Calculations on a freestanding HfO2 membrane with (111) faces and 5 cation layers, derived from the polar oIII polymorph (Pca2_1) (clean slab at +3% equibiaxial strain, polar axis along [001]) with one-shot HSE06 on r2SCAN+rVV10 orbitals and geometries (remark: not checked against measurements; the k-mesh can miss a band edge) yield an ionisation energy of the positively polarised face of 6.89 eV, an IP (P⁻ surface) of 7.70 eV, an EA (positive polar face) of 2.00 eV, an electron affinity (negative polarization face) of 2.81 eV and a theoretical energy gap (counting any surface states) of 4.89 eV.
With one-shot HSE06 on r2SCAN+rVV10 orbitals and geometries, we obtain for a free-standing (111) film of 5 cation layers cut from monoclinic (P21/c) Hf0.5Zr0.5O2 (Hf and Zr in alternate planes, at +3% biaxial strain, bare) (remark: not checked against measurements; the k-mesh can miss a band edge) an ionization energy averaged over both surfaces of 7.77 eV, a mean of the top- and bottom-surface EAs of 2.33 eV and a theoretical energy gap (counting any surface states) of 5.44 eV.